Computed values

compound & method & theoretical HISS band gap [eV] & theoretical smallest vertical gap relative to the band gap Eg, both from HISS [eV] \\
\hline
stannite SnBeCu2S4 & HISS & 1.63 & 0.00 \\